Relaxed structures from a DFT study of these cases:
- the reaction Zn* + TMEDA(g) → Zn(TMEDA)* (TMEDA = tetramethylethylenediamine) at the added Zn atom (originally bonded to 5 F) on ZnF2(110) with one added ZnF2 unit
- the reaction Zn(TMEDA)* + 2 F* → ZnF2(TMEDA)(g) (TMEDA = tetramethylethylenediamine) at the added Zn atom (originally bonded to 5 F) on ZnF2(110) with one added ZnF2 unit
- the reaction Zn* + 2 F* → ZnF2(g) at the added Zn atom (originally bonded to 5 F) on ZnF2(110) with one added ZnF2 unit
- the reaction Zn* + 2 F* + TMEDA(g) → ZnF2(TMEDA)(g) (TMEDA = tetramethylethylenediamine) at the added Zn atom (originally bonded to 5 F) on ZnF2(110) with one added ZnF2 unit
- the etch reaction ZnF2(s) + TMEDA(g) → ZnF2(TMEDA)(g) (TMEDA = tetramethylethylenediamine) of bulk ZnF2 (P42/mnm)
- the added Zn atom (originally bonded to 5 F) carrying 1 TMEDA (TMEDA = tetramethylethylenediamine) on ZnF2(110) with one added ZnF2 unit

They can include metastable forms and reference structures, such as a clean host or a free molecule. Learned potentials proposed many of the starting structures, and made any amorphous part.

A slab (C6F98H16N2Zn49), relaxed in r2SCAN+rVV10 with the first 40 atoms held:
171
Lattice="13.2354 0 0 6.6177 12.4841 0 0 0 30" pbc="T T F"
F 0.038 0 6
F 6.654 0 6
F 6.655 3.121 6
F 13.273 3.121 6
F 6.655 6.242 6
F 13.272 6.242 6
F 6.656 9.364 6
F 13.272 9.363 6
F 4.474 1.561 6.997
F 11.092 1.561 6.997
F 4.474 4.682 6.997
F 11.091 4.682 6.997
F 4.474 7.803 6.997
F 11.091 7.803 6.997
F 11.091 10.924 6.997
F 17.709 10.924 6.997
Zn 6.56 1.561 7.133
Zn 13.178 1.561 7.133
Zn 6.56 4.682 7.133
Zn 13.178 4.682 7.133
Zn 6.56 7.803 7.133
Zn 13.178 7.803 7.133
Zn 6.56 10.924 7.133
Zn 13.178 10.924 7.133
F 2.024 1.561 7.246
F 8.642 1.561 7.245
F 8.642 4.682 7.246
F 15.259 4.682 7.246
F 8.642 7.803 7.246
F 15.259 7.803 7.245
F 8.642 10.924 7.246
F 15.259 10.924 7.246
Zn 3.267 0 7.312
Zn 9.885 0 7.311
Zn 3.267 3.121 7.311
Zn 9.884 3.121 7.311
Zn 9.884 6.242 7.312
Zn 16.502 6.242 7.311
Zn 9.884 9.363 7.312
Zn 16.502 9.363 7.311
F 6.461 3.123 8.557
F 13.083 3.125 8.561
F 6.465 6.245 8.56
F 13.084 6.243 8.56
F 6.465 9.362 8.562
F 13.083 9.361 8.557
F 13.082 12.482 8.557
F 19.7 12.483 8.562
F 3.405 3.127 9.26
F 10.027 3.141 9.26
F 3.403 6.242 9.264
F 10.011 6.259 9.28
F 10.012 9.346 9.28
F 16.638 9.364 9.264
F 10.021 12.466 9.26
F 16.645 12.48 9.26
F 1.318 1.566 10.434
F 7.94 1.558 10.424
F 14.561 4.683 10.447
F 14.562 7.799 10.447
F 14.564 10.926 10.436
Zn 3.309 1.564 10.528
Zn 9.929 1.558 10.529
F 7.933 4.679 10.458
F 7.933 7.807 10.492
Zn 16.546 7.804 10.549
Zn 13.234 9.366 10.549
F 7.932 10.925 10.467
Zn 0.002 0.004 10.568
Zn 6.62 0.002 10.558
Zn 6.618 3.118 10.557
Zn 13.235 3.121 10.568
Zn 3.31 4.685 10.556
Zn 9.927 4.695 10.58
Zn 6.618 6.241 10.554
Zn 13.234 6.239 10.557
Zn 9.928 7.802 10.636
Zn 6.616 9.367 10.561
Zn 9.929 10.911 10.579
Zn 16.546 10.923 10.555
F 5.296 1.558 10.664
F 11.917 1.562 10.673
F 5.292 4.678 10.666
F 11.924 4.681 10.686
F 5.293 7.806 10.668
F 11.927 7.8 10.695
F 11.924 10.929 10.675
F 18.529 10.929 10.671
F 3.195 0.037 11.817
F 3.219 3.126 11.849
F 9.83 3.086 11.819
F 9.841 6.219 11.891
F 16.466 6.249 11.857
F 9.847 9.385 11.889
F 16.466 9.361 11.857
F 16.465 12.48 11.851
F 13.445 9.378 12.544
F 0.109 0.02 12.58
F 6.814 0.024 12.561
F 6.723 3.096 12.563
F 13.42 3.105 12.578
F 6.691 6.231 12.558
F 13.443 6.222 12.569
F 6.683 9.385 12.578
F 11.264 7.785 13.746
F 11.265 11.023 13.716
Zn 3.361 0.034 13.763
Zn 3.342 3.139 13.793
Zn 9.978 3.089 13.766
F 11.254 4.594 13.772
Zn 3.36 6.251 13.799
Zn 16.584 9.36 13.8
Zn 16.594 12.468 13.796
F 11.225 1.535 13.919
F 4.599 1.59 13.899
F 4.592 4.69 13.92
Zn 9.977 6.202 13.89
F 4.601 7.813 13.949
Zn 6.704 7.807 13.939
Zn 13.278 7.802 13.908
Zn 10.015 9.403 13.881
Zn 6.681 1.562 13.995
Zn 13.3 1.561 14.011
F 8.719 4.584 13.971
Zn 6.684 4.672 13.97
Zn 13.278 4.682 13.989
F 8.727 7.818 13.976
Zn 6.697 10.928 13.999
Zn 13.283 10.935 13.961
F 17.838 10.91 13.953
F 8.739 11.013 14.01
F 8.767 1.534 14.133
F 2.144 1.588 14.143
F 15.372 4.702 14.148
F 15.376 7.799 14.141
F 15.379 10.915 14.131
F 6.588 3.124 15.148
F 6.607 6.248 15.124
F 13.222 9.352 15.104
F 13.219 12.479 15.144
F 13.225 3.132 15.164
F 13.196 6.27 15.156
F 6.667 9.348 15.171
F 19.84 12.48 15.169
F 10.08 6.153 15.843
F 10.256 9.457 15.82
Zn 10.28 7.807 16.69
H 7.133 7.452 16.991
H 13.447 7.968 17.072
H 7.881 9.656 17.222
H 12.523 5.843 17.345
H 7.99 6.104 17.732
H 12.671 9.408 17.721
C 7.65 7.127 17.891
C 12.924 8.372 17.935
N 8.81 8.008 18.131
N 11.692 7.588 18.155
C 8.357 9.414 18.172
C 12.037 6.156 18.269
H 9.205 10.083 18.311
H 11.138 5.556 18.4
H 6.961 7.164 18.743
H 13.568 8.315 18.821
H 7.639 9.554 18.989
H 12.71 5.999 19.121
C 10.971 8.084 19.35
H 11.015 9.174 19.323
H 9.48 6.528 19.435
C 9.521 7.617 19.366
H 9.01 8.021 20.25
H 11.48 7.754 20.265

A slab (C6F98H16N2Zn49), relaxed in r2SCAN+rVV10 with the first 40 atoms held:
171
Lattice="13.2354 0 0 6.6177 12.4841 0 0 0 30" pbc="T T F"
F 0.038 0 6
F 6.654 0 6
F 6.655 3.121 6
F 13.273 3.121 6
F 6.655 6.242 6
F 13.272 6.242 6
F 6.656 9.364 6
F 13.272 9.363 6
F 4.474 1.561 6.997
F 11.092 1.561 6.997
F 4.474 4.682 6.997
F 11.091 4.682 6.997
F 4.474 7.803 6.997
F 11.091 7.803 6.997
F 11.091 10.924 6.997
F 17.709 10.924 6.997
Zn 6.56 1.561 7.133
Zn 13.178 1.561 7.133
Zn 6.56 4.682 7.133
Zn 13.178 4.682 7.133
Zn 6.56 7.803 7.133
Zn 13.178 7.803 7.133
Zn 6.56 10.924 7.133
Zn 13.178 10.924 7.133
F 2.024 1.561 7.246
F 8.642 1.561 7.245
F 8.642 4.682 7.246
F 15.259 4.682 7.246
F 8.642 7.803 7.246
F 15.259 7.803 7.245
F 8.642 10.924 7.246
F 15.259 10.924 7.246
Zn 3.267 0 7.312
Zn 9.885 0 7.311
Zn 3.267 3.121 7.311
Zn 9.884 3.121 7.311
Zn 9.884 6.242 7.312
Zn 16.502 6.242 7.311
Zn 9.884 9.363 7.312
Zn 16.502 9.363 7.311
F 13.082 -0.001 8.562
F 6.461 3.123 8.558
F 13.083 3.125 8.561
F 6.465 6.245 8.56
F 13.084 6.243 8.56
F 6.465 9.362 8.562
F 13.083 9.361 8.558
F 13.082 12.482 8.557
F 3.405 3.127 9.26
F 10.027 3.14 9.26
F 3.402 6.242 9.264
F 10.012 6.259 9.28
F 10.013 9.345 9.279
F 16.638 9.365 9.264
F 10.021 12.467 9.259
F 16.645 12.48 9.26
F 1.318 1.567 10.433
F 7.94 1.558 10.424
F 14.561 4.683 10.447
F 14.561 7.8 10.447
F 14.564 10.925 10.437
Zn 3.309 1.565 10.529
Zn 9.93 1.558 10.529
F 7.933 4.679 10.458
F 7.933 7.807 10.492
Zn 16.546 7.804 10.549
Zn 13.234 9.366 10.549
F 7.932 10.924 10.466
Zn 0.003 0.004 10.567
Zn 6.62 0.002 10.559
Zn 6.618 3.118 10.558
Zn 13.235 3.121 10.566
Zn 3.31 4.685 10.556
Zn 9.927 4.695 10.58
Zn 6.618 6.241 10.555
Zn 13.234 6.24 10.556
Zn 9.928 7.802 10.635
Zn 6.616 9.367 10.562
Zn 9.929 10.911 10.578
Zn 16.547 10.923 10.555
F 5.296 1.558 10.665
F 11.917 1.562 10.673
F 5.292 4.678 10.666
F 11.924 4.681 10.687
F 5.293 7.806 10.668
F 11.927 7.8 10.696
F 11.924 10.929 10.675
F 18.529 10.929 10.672
F 3.194 0.037 11.816
F 3.219 3.127 11.849
F 9.83 3.086 11.819
F 9.841 6.219 11.891
F 16.466 6.249 11.857
F 9.847 9.386 11.887
F 16.466 9.361 11.858
F 16.465 12.48 11.851
F 13.446 9.378 12.546
F 0.111 0.02 12.58
F 6.817 0.024 12.562
F 6.723 3.097 12.562
F 13.42 3.104 12.577
F 6.691 6.231 12.558
F 13.444 6.222 12.568
F 6.682 9.386 12.579
F 11.265 7.784 13.746
F 11.267 11.024 13.709
Zn 3.362 0.034 13.762
Zn 3.343 3.139 13.794
Zn 9.979 3.089 13.766
F 11.253 4.595 13.773
Zn 3.36 6.251 13.799
Zn 16.585 9.36 13.8
Zn 16.593 12.468 13.796
F 11.225 1.535 13.915
F 4.6 1.59 13.897
F 4.592 4.69 13.921
Zn 9.973 6.204 13.889
Zn 6.705 7.808 13.941
Zn 13.279 7.802 13.907
Zn 10.017 9.404 13.877
Zn 6.681 1.56 13.995
Zn 13.301 1.562 14.009
F 8.719 4.583 13.972
Zn 6.684 4.672 13.972
Zn 13.278 4.681 13.985
F 4.602 7.813 13.951
F 8.728 7.822 13.97
Zn 6.698 10.928 14
Zn 13.283 10.933 13.966
F 17.838 10.91 13.952
F 8.741 11.014 14.013
F 8.767 1.534 14.136
F 2.146 1.589 14.144
F 15.373 4.702 14.147
F 15.376 7.799 14.141
F 15.379 10.915 14.133
F 6.586 3.122 15.147
F 6.61 6.248 15.125
F 13.222 9.349 15.109
F 13.217 12.479 15.145
F 13.223 3.133 15.162
F 13.198 6.269 15.154
F 6.671 9.35 15.173
F 19.839 12.482 15.168
F 10.076 6.163 15.842
F 10.276 9.464 15.814
Zn 10.321 7.815 16.684
H 7.155 7.602 16.972
H 13.484 7.916 17.074
H 12.527 5.797 17.293
H 8.005 9.753 17.269
H 7.957 6.186 17.644
H 12.733 9.35 17.766
C 7.659 7.212 17.852
C 12.969 8.303 17.949
N 11.723 7.535 18.146
N 8.853 8.037 18.127
C 12.045 6.093 18.223
C 8.457 9.456 18.214
H 11.135 5.506 18.336
H 9.329 10.084 18.39
H 6.973 7.238 18.708
H 13.612 8.209 18.833
H 7.733 9.597 19.027
H 12.713 5.905 19.071
C 9.546 7.576 19.348
H 9.475 6.487 19.372
C 11.008 8.005 19.355
H 11.08 9.095 19.369
H 9.043 7.958 20.246
H 11.504 7.629 20.259

A slab (C6F98H16N2Zn49), relaxed in r2SCAN+rVV10 with the first 40 atoms held:
171
Lattice="13.2354 0 0 6.6177 12.4841 0 0 0 30" pbc="T T F"
F 0.038 0 6
F 6.654 0 6
F 6.655 3.121 6
F 13.273 3.121 6
F 6.655 6.242 6
F 13.272 6.242 6
F 6.656 9.364 6
F 13.272 9.363 6
F 4.474 1.561 6.997
F 11.092 1.561 6.997
F 4.474 4.682 6.997
F 11.091 4.682 6.997
F 4.474 7.803 6.997
F 11.091 7.803 6.997
F 11.091 10.924 6.997
F 17.709 10.924 6.997
Zn 6.56 1.561 7.133
Zn 13.178 1.561 7.133
Zn 6.56 4.682 7.133
Zn 13.178 4.682 7.133
Zn 6.56 7.803 7.133
Zn 13.178 7.803 7.133
Zn 6.56 10.924 7.133
Zn 13.178 10.924 7.133
F 2.024 1.561 7.246
F 8.642 1.561 7.245
F 8.642 4.682 7.246
F 15.259 4.682 7.246
F 8.642 7.803 7.246
F 15.259 7.803 7.245
F 8.642 10.924 7.246
F 15.259 10.924 7.246
Zn 3.267 0 7.312
Zn 9.885 0 7.311
Zn 3.267 3.121 7.311
Zn 9.884 3.121 7.311
Zn 9.884 6.242 7.312
Zn 16.502 6.242 7.311
Zn 9.884 9.363 7.312
Zn 16.502 9.363 7.311
F 13.079 6.248 8.546
F 13.072 0.001 8.557
F 6.461 3.119 8.562
F 13.073 3.125 8.551
F 6.46 6.242 8.564
F 6.462 9.36 8.562
F 13.085 9.361 8.554
F 13.083 12.48 8.566
F 10.02 0.001 9.264
F 3.417 3.123 9.259
F 10.02 3.142 9.267
F 3.393 6.247 9.264
F 10.025 6.259 9.286
F 10.025 9.329 9.278
F 16.63 9.367 9.265
F 10.04 12.471 9.255
F 1.317 1.563 10.413
F 7.938 1.557 10.431
F 14.566 4.67 10.406
F 7.928 10.927 10.439
F 14.561 10.923 10.446
Zn 3.31 1.567 10.529
Zn 9.925 1.563 10.54
Zn 13.235 3.113 10.548
F 7.933 4.681 10.454
Zn 13.234 6.232 10.513
F 7.935 7.795 10.49
F 14.557 7.816 10.462
Zn 16.548 7.808 10.549
Zn 13.233 9.376 10.542
Zn 6.62 0.006 10.575
Zn 13.234 0.001 10.561
Zn 6.623 3.121 10.567
Zn 3.311 4.684 10.551
Zn 9.926 4.698 10.598
Zn 6.617 6.239 10.568
Zn 6.622 9.362 10.562
Zn 9.927 10.91 10.551
Zn 16.547 10.927 10.556
F 5.299 1.561 10.692
F 11.911 1.561 10.672
F 5.29 4.674 10.67
F 11.927 4.671 10.675
F 5.29 7.803 10.667
Zn 9.931 7.779 10.666
F 11.942 7.81 10.705
F 11.928 10.924 10.686
F 18.526 10.928 10.667
F 3.18 0.033 11.798
F 3.209 3.13 11.849
F 9.811 3.088 11.841
F 9.849 6.195 11.924
F 16.461 6.249 11.855
F 9.807 9.397 11.855
F 16.463 9.364 11.861
F 16.447 12.477 11.863
F 13.495 6.177 12.493
F 0.106 0.02 12.568
F 6.835 0.02 12.583
F 6.77 3.11 12.574
F 13.428 3.088 12.556
F 6.68 6.214 12.573
F 6.673 9.382 12.569
F 13.488 9.418 12.589
F 11.308 7.819 13.557
F 11.277 11.022 13.642
Zn 3.361 0.024 13.742
Zn 3.354 3.132 13.794
Zn 9.971 3.103 13.787
F 11.269 4.6 13.773
Zn 3.383 6.241 13.793
Zn 13.302 7.779 13.75
Zn 9.971 9.385 13.831
Zn 16.602 9.36 13.8
Zn 16.553 12.466 13.808
F 11.208 1.542 13.91
F 4.606 1.573 13.885
F 4.603 4.673 13.924
Zn 13.29 4.653 13.92
F 8.728 7.79 13.899
F 17.807 10.931 13.945
Zn 6.678 1.534 13.997
Zn 13.292 1.556 14.002
Zn 6.714 4.668 14.002
Zn 10.039 6.247 13.981
F 4.595 7.803 13.961
Zn 6.717 7.794 13.978
Zn 6.689 10.928 13.986
Zn 13.243 10.889 14.018
F 8.733 11.021 13.994
F 2.148 1.587 14.131
F 8.772 4.624 14.121
F 15.383 4.707 14.149
F 15.365 7.807 14.124
F 8.757 1.529 14.168
F 15.337 10.871 14.195
F 13.215 6.292 15.026
F 6.585 3.093 15.144
F 13.241 3.141 15.144
F 6.618 6.237 15.148
F 6.641 9.361 15.142
F 13.202 0 15.152
F 13.031 9.189 15.207
F 13.195 12.434 15.167
F 10.383 9.458 15.686
F 10.508 6.532 15.848
Zn 11.504 8.089 16.451
H 14.589 7.293 16.581
H 13.193 5.455 16.965
H 8.485 8.548 17.193
C 14.302 7.732 17.533
H 14.377 8.815 17.46
H 9.76 10.47 17.652
H 8.978 6.963 17.79
N 12.906 7.352 17.825
C 12.807 5.874 17.888
H 11.769 5.567 17.983
C 8.939 8.024 18.033
N 10.305 8.537 18.236
H 14.965 7.367 18.327
C 10.249 9.984 18.492
H 11.253 10.397 18.586
H 13.386 5.505 18.742
H 8.328 8.18 18.931
C 12.5 7.935 19.124
H 12.815 8.98 19.13
H 10.681 6.796 19.317
C 10.997 7.84 19.325
H 9.691 10.188 19.415
H 13.028 7.425 19.94
H 10.725 8.255 20.305

A slab (C6F98H16N2Zn49), relaxed in r2SCAN+rVV10 with the first 40 atoms held:
171
Lattice="13.2354 0 0 6.6177 12.4841 0 0 0 30" pbc="T T F"
F 0.038 0 6
F 6.654 0 6
F 6.655 3.121 6
F 13.273 3.121 6
F 6.655 6.242 6
F 13.272 6.242 6
F 6.656 9.364 6
F 13.272 9.363 6
F 4.474 1.561 6.997
F 11.092 1.561 6.997
F 4.474 4.682 6.997
F 11.091 4.682 6.997
F 4.474 7.803 6.997
F 11.091 7.803 6.997
F 11.091 10.924 6.997
F 17.709 10.924 6.997
Zn 6.56 1.561 7.133
Zn 13.178 1.561 7.133
Zn 6.56 4.682 7.133
Zn 13.178 4.682 7.133
Zn 6.56 7.803 7.133
Zn 13.178 7.803 7.133
Zn 6.56 10.924 7.133
Zn 13.178 10.924 7.133
F 2.024 1.561 7.246
F 8.642 1.561 7.245
F 8.642 4.682 7.246
F 15.259 4.682 7.246
F 8.642 7.803 7.246
F 15.259 7.803 7.245
F 8.642 10.924 7.246
F 15.259 10.924 7.246
Zn 3.267 0 7.312
Zn 9.885 0 7.311
Zn 3.267 3.121 7.311
Zn 9.884 3.121 7.311
Zn 9.884 6.242 7.312
Zn 16.502 6.242 7.311
Zn 9.884 9.363 7.312
Zn 16.502 9.363 7.311
F 13.079 6.248 8.546
F 13.072 0.001 8.558
F 6.46 3.119 8.562
F 13.073 3.125 8.552
F 6.46 6.242 8.564
F 6.462 9.36 8.562
F 13.085 9.36 8.554
F 13.083 12.48 8.566
F 10.019 0 9.264
F 3.416 3.124 9.259
F 10.02 3.142 9.267
F 3.393 6.247 9.265
F 10.025 6.259 9.286
F 10.024 9.33 9.277
F 16.63 9.367 9.265
F 10.039 12.471 9.255
F 1.317 1.564 10.412
F 7.937 1.556 10.43
F 14.565 4.671 10.407
F 7.927 10.927 10.439
F 14.561 10.923 10.445
Zn 3.31 1.567 10.528
Zn 9.924 1.562 10.54
Zn 13.235 3.114 10.548
F 7.933 4.681 10.453
Zn 13.234 6.232 10.514
F 7.934 7.796 10.49
F 14.557 7.816 10.461
Zn 16.547 7.808 10.549
Zn 13.233 9.376 10.542
Zn 6.62 0.005 10.575
Zn 13.234 0.001 10.561
Zn 6.622 3.121 10.567
Zn 3.311 4.684 10.552
Zn 9.926 4.697 10.596
Zn 6.617 6.239 10.568
Zn 6.621 9.362 10.563
Zn 9.926 10.91 10.552
Zn 16.547 10.927 10.556
F 5.299 1.561 10.69
F 11.91 1.561 10.672
F 5.29 4.674 10.67
F 11.926 4.672 10.675
F 5.29 7.802 10.667
Zn 9.93 7.78 10.664
F 11.941 7.81 10.705
F 11.928 10.924 10.685
F 18.525 10.928 10.667
F 3.179 0.034 11.798
F 3.209 3.13 11.849
F 9.81 3.088 11.84
F 9.847 6.195 11.921
F 16.46 6.249 11.856
F 9.808 9.397 11.855
F 16.462 9.363 11.862
F 16.447 12.477 11.863
F 13.493 6.179 12.496
F 0.106 0.02 12.569
F 6.834 0.019 12.583
F 6.768 3.109 12.574
F 13.428 3.088 12.557
F 6.68 6.214 12.573
F 6.672 9.383 12.57
F 13.486 9.417 12.589
F 11.306 7.819 13.56
F 11.276 11.023 13.643
Zn 3.36 0.025 13.741
Zn 3.354 3.132 13.794
Zn 9.971 3.102 13.786
F 11.268 4.599 13.768
Zn 3.38 6.242 13.794
Zn 13.301 7.78 13.755
Zn 9.971 9.386 13.831
Zn 16.602 9.36 13.801
Zn 16.552 12.465 13.808
F 11.208 1.541 13.91
F 4.605 1.573 13.885
F 4.602 4.675 13.925
Zn 13.289 4.655 13.922
F 8.727 7.791 13.9
F 17.806 10.931 13.946
Zn 6.677 1.534 13.996
Zn 13.291 1.557 14.002
Zn 6.712 4.668 14.003
Zn 10.035 6.245 13.974
F 4.595 7.803 13.961
Zn 6.716 7.794 13.978
Zn 6.688 10.929 13.987
Zn 13.242 10.888 14.02
F 8.732 11.021 13.993
F 2.147 1.588 14.13
F 8.77 4.622 14.116
F 15.382 4.706 14.148
F 15.365 7.808 14.127
F 8.756 1.529 14.166
F 15.337 10.871 14.195
F 13.216 6.292 15.029
F 6.584 3.093 15.144
F 13.239 3.142 15.144
F 6.621 6.238 15.148
F 6.641 9.362 15.143
F 13.203 0.001 15.152
F 13.028 9.191 15.207
F 13.198 12.434 15.166
F 10.38 9.461 15.688
F 10.501 6.519 15.842
Zn 11.481 8.08 16.454
H 14.57 7.335 16.61
H 13.215 5.465 16.966
H 8.441 8.504 17.158
H 14.324 8.84 17.507
C 14.265 7.755 17.565
H 8.943 6.915 17.739
H 9.686 10.43 17.662
N 12.872 7.349 17.835
H 11.763 5.542 17.947
C 12.798 5.869 17.882
C 8.89 7.972 17.996
N 10.247 8.496 18.224
H 14.925 7.389 18.361
C 10.171 9.938 18.5
H 11.169 10.362 18.614
H 13.361 5.502 18.748
H 8.265 8.11 18.888
C 12.438 7.911 19.135
H 12.737 8.961 19.157
H 10.633 6.742 19.28
C 10.934 7.79 19.311
H 9.599 10.122 19.419
H 12.962 7.399 19.952
H 10.641 8.185 20.294
